| formula | space group | case | theory | remark | result |
|---|---|---|---|---|---|
| tetragonal Co₁₀Mn₈NiPd | I4/mmm, #139 | - | BEEF-vdW | - | total magnetic moment per atom 1.76 μ_B/atom |
| trigonal ordered GeGaBiSe₀.₂₅S₀.₇₅ | P3m1, #156 | - | rev-vdW-DF2 | - | density of states within about 0.4 eV of the Fermi energy 0.094 states/eV per atom; ΔH_mix relative to GeGaBiSe (P3m1) and GeGaBiS (P3m1) -0.734 meV atom⁻¹ |
| tetragonal ordered Sn₀.₁₂₅Ge₀.₇₅Si₀.₁₂₅ | I4̄, #82 | Ga_Ge defect (site 3 of 3), 1 of 24 replaced | hybrid DFT (HSE06) | - | calculated largest spacing between adjacent energy levels near the Fermi level 0.483 eV; calculated electronic gap between occupied and empty levels 0.000 eV |
| orthorhombic InSbSe₃ | Cmc2₁, #36 | - | HISS | - | electron effective mass 0.27 m_e |
| MoCo3Si2Ge2 | P1 | - | PET-OMat-S (machine-learned potential) | - | E_form -0.26 eV per atom |
| tetragonal Mg₂ScY₃ | P4/mmm, #123 | (1 0 1) facet, 3.5 Å thick film | DFT (PBEsol) | - | density of states within about 0.2 eV of the Fermi energy 2.544 states/eV per atom |
| Mg2Zn6S5Se3 | P3m1 | Hg substituting for Zn (site 3 of 6), 1 in 18 | DFT (PBEsol) | - | ΔE_sub 1.11 eV |
| tetragonal ordered AlP₀.₅As₀.₅ | I4̄2d, #122 | - | rSCAN | - | V/N 21.6 Å³ per atom |
| monoclinic Nb₃Ni₅Sb₅ | C2, #5 | Mn_Nb defect (site 1 of 2), 1 of 6 replaced | MACE-MPA-0 (machine-learned potential) | - | ΔE_sub 0.21 eV |
| Cu3In2 | P-3m1 | (0001) surface, 16.1 Å film | hybrid DFT (HSE06) | - | calculated electronic band gap 0.00 eV |
| hexagonal palladium(II) sulfide | P6₃/mmc, #194 | (112̄0) facet, 7.2 Å thick film | DFT (PBEsol) | - | surface energy per unit area 0.62 J/m^2 |
| NiPd2Si4 | C2/m | - | DFT-LDA | doubtful: it includes the strain energy of another functional's geometry | ΔH_mix relative to Pd₃Si₄ (C2/m) and Ni₃Si₄ (C2/m) 2.589 meV atom⁻¹ |
| orthorhombic ordered ZnAl₀.₅Ga₁.₅Se₂S₂ | P222, #16 | - | DFT (PBEsol) | - | E_form -0.73 eV per atom |
| tetragonal Fe₃Ni₃Pt | I4mm, #107 | - | DFT (PBEsol) | doubtful: it relaxed to a cell whose proportions differ from the given one's by over 8% | bulk modulus 221 GPa |
| tetragonal AuMg₅Zn₂ | I4/mcm, #140 | Hg_Au defect, doped with 25% mercury | DFT (r2SCAN) | doubtful: the k-mesh, or the interpolation on it, may be too coarse | lattice parameter along the a axis 6.969 Å; c lattice constant 12.70 Å |
| IrNb | - | (101) thin film, about 9 Å thick, with tantalum in place of the outermost niobium | PBEsol+DMFT | - | largest paramagnetic-state d-shell local moment at long times 0.080 μ_B; largest instantaneous d-electron local moment 1.708 μ_B; m*/m_band 1.029 |